Simulation summary

With PBEsol, we obtain for a (100)-oriented Ba2Sc2Sb2P surface (I4/mmm, #139) (9.8 Å film) a surface energy of 0.67 J/m².
With WC, we obtain for Mn(Rh) (site 1 of 2) in La8Rh5Co (I-4, #82) (1 in 10) a density of states within about 0.4 eV of the Fermi level of 0.726 states/eV per atom, a spin polarisation near the Fermi level of -14.74 %, a net spin moment of the cell of 3.276 μB and a largest spin moment on one atom of 3.555 μB.
Calculations on V2Ru3Ir3 (Pm, #6) with PBEsol yield a density of states within about 0.4 eV of the Fermi level of 0.963 states/eV per atom.
With r2SCAN, we obtain for a (11-20)-oriented Hg3Zn2Te5 surface (R3m, #160) (6.7 Å film) an electron affinity of 3.91 eV.
With HSE06, we obtain for S(P) (site 2 of 2) in Ga3Al2P3Sb2 (Cm, #8) (1 in 9) a calculated widest gap near the Fermi level of 0.669 eV and a calculated gap between filled and empty levels of 0.000 eV.
With vdW-DF2, we obtain for PtAu2 (P-3m1, #164) (remark: doubtful: it includes the strain energy of another functional's geometry) a formation energy of 0.20 eV per atom.
With r2SCAN, we obtain for Sr8Ca (I4/mmm, #139) a volume of 55.1 Å³ per atom.
With PET-MAD-S 1.6+D3(BJ) (machine-learned potential), we obtain for Cs3RbCd2Sn2Te8 (P222) a transverse speed of sound in a polycrystal of 1.457 km/s and an elastic Debye temperature of 143.2 K.